Computed values

PBEsol+D3 run on Sr4Au2AsP (P2/m), on the lattice of Ba4Au2AsP finished: calculated direct band gap = 0.723 eV
PBEsol run on ordered Sn₀.₅Ge₂.₅N₄ (Pm) finished: G_VRH = 64.89 GPa, modulus of elasticity (Hill average) = 169.2 GPa, maximum zone-centre phonon frequency ω_max of the modelled cell = 914.9 1/cm, Voigt-Reuss-Hill Poisson ratio ν_VRH = 0.304, H_V (empirical estimate) = 9.798 GPa, longitudinal sound speed in the polycrystalline material = 6.527 km/s
PBEsol+D3 run on Ba1 Ga4 O8 Sr1 (P3̄1m) (remark: doubtful: it includes the strain energy of another functional's geometry) finished: formation energy = -2.4 eV/atom
PBEsol run on Ir1 Ru3 Sc6 Tl2 (I4mm) finished: formation energy = -0.6 eV/atom
PET-OMAD-S (machine-learned potential) run on Cs1 Rb1 Te1 (P4₂/mmc) finished: lowest zone-centre optic mode frequency (negative when imaginary) = 40.33 1/cm
SCAN+rVV10 run on Cd2B (P-3m1) finished: atomic volume = 16 Å3/atom
SevenNet-l3i5 (machine-learned potential) run on AgZnAsSe4 (I-4) finished: atomic volume = 25 Å3/atom
WC run on Ca2 La1 Y1 (P4mm) finished: calculated energy band gap = 0.0 eV
PBEsol run on ordered Mg₀.₅Zn₀.₅O (C2/m), at 5 GPa finished: lowest zone-centre optic mode frequency (negative when imaginary) = 143.0 1/cm, isotropic average of the lattice thermal conductivity tensor at room temperature = 10.93 W/(m K), lattice thermal conductivity (κ_xx + κ_yy + κ_zz)/3 at room temperature with one isotope per element = 11.14 W/(m K)
PBEsol+SOC run on Rb1 S4 Tl1 Y2 (P6̄m2) finished: lowest zone-centre optic mode frequency (negative when imaginary) = 41.27 1/cm
PBEsol run on CuGaC4N4 (P-43m), +0.75% uniaxial strain along [111] finished: static dielectric constant = 3
PET-MAD-S 1.6+D3(BJ) (machine-learned potential) run on ordered In₀.₂Ga₀.₈P (R3m) finished: lowest zone-centre optic mode frequency (negative when imaginary) = 46.88 1/cm, isotropic average of the lattice thermal conductivity tensor at room temperature = 42.16 W/(m K), 300 K lattice thermal conductivity (LTC) transverse to the c axis = 49.55 W/(m K), lattice thermal conductivity parallel to c (300 K) = 27.39 W/(m K), lattice thermal conductivity (κ_xx + κ_yy + κ_zz)/3 at room temperature with one isotope per element = 44.49 W/(m K)